First-principles data

## monoclinic Br2 Cr1 H4 O2 (C2/m)
HSE06 results
remark: doubtful: it relaxed to a cell whose proportions differ from the given one's by over 8%
calculated band-gap energy: 3.22 eV

## hexagonal In1 O2 Ti4 Zn1 (P-6m2), (10-10) in-plane biaxial strain of -1.2%
r2SCAN+D3(BJ)-ATM+SOC results
calculated band-gap energy: 0.00 eV

## orthorhombic chromium monoboride (Pnma)
PBEsol results
calculated band-gap energy: 0.00 eV
observed: CrB (orthorhombic, Bf type, Cmcm): band gap = 0 eV (metallic, no gap)

## orthorhombic Ca4 N2 Se1 (Cmcm)
GW (G0W0 from r2SCAN) results
calculated band-gap energy: 1.61 eV

## monoclinic sulfur(VI) oxide (P21/c), (001) in-plane biaxial strain of +0.75%
HSE06+D3(BJ) results
calculated band-gap energy: 7.74 eV

## Be2Zn3S4Se (I-4m2)
r2SCAN+D3(BJ)-ATM results
calculated band-gap energy: 3.33 eV

## trigonal Bi1 La1 O6 Ti1 (P312)
SCAN results
calculated band-gap energy: 2.05 eV

## orthorhombic Al4 C2 Mn1 Ti3 Y2 (Fmmm)
PBEsol+DMFT results
remark: not the ground state
calculated band-gap energy: 0.00 eV

## monoclinic Cl3 I1 Pt1 (C2/m), (001) in-plane biaxial strain of +2.4%
LC-ωPBE+SOC results
calculated band-gap energy: 5.82 eV

## rhombohedral Mo1 S4 Sn1 (R3m)
r2SCAN+rVV10 results
calculated band-gap energy: 0.22 eV

## cubic Be5 Cu1 (F-43m), with the lattice vectors of Be5Pd
OFR2 results
calculated band-gap energy: 0.00 eV

## trigonal Be2 K1 Li1 Sb2 (P-3m1)
HSE06 results
calculated band-gap energy: 1.57 eV